Calculated properties

## Y4Te3Se2S2 in C2/m
r2SCAN+rVV10 results
E_form: -1.91 eV/atom

## Fe5Si in Cmmm
r²SCAN results
E_form: -0.12 eV/atom

## BaSr7Co2Fe6O24 in Amm2
r2SCAN+U results
E_form: -2.13 eV/atom

## YNi3Sn2 in P-62m
r²SCAN results
E_form: -0.44 eV/atom

## Sr6Ag3Ge5 in Cm
r²SCAN results
E_form: -0.58 eV/atom

## AgHg2InBr4 in P1
r2SCAN+rVV10 results
E_form: -0.53 eV/atom

## C6H12Cl2HgN4O3 in P-1
r2SCAN+rVV10 results
E_form: -0.47 eV/atom

## MgMo2Si2 in P4/mbm
r²SCAN results
E_form: -0.35 eV/atom

## ScFeGa2 in Pnma
r²SCAN results
E_form: -0.43 eV/atom

## Na7USe6 in R3
r2SCAN+rVV10 results
E_form: -1.29 eV/atom

## CsSmMo2O8 in P-3m1
r²SCAN results
E_form: -2.60 eV/atom

## Co(NH3)6(SeCN)Cl2 in C2/m
r2SCAN+rVV10 results
E_form: -0.47 eV/atom